Calculated properties

Task: estimate the r2SCAN+D3(BJ) result for 2H-SnS<sub>2</sub> (space group P-3m1) (applied [0001]–[11-20] shear of +2.25%).
Answer: min. optical phonon freq. at Γ (imag. as negative) 207.5 1/cm

Task: estimate the PET-OMat-S (machine-learned potential) result for Sb<sub>2</sub>GaN<sub>2</sub>As (space group P3m1) (at the lattice parameters of In<sub>2</sub>GaN<sub>2</sub>As).
Answer: min. optical phonon freq. at Γ (imag. as negative) 29.54 1/cm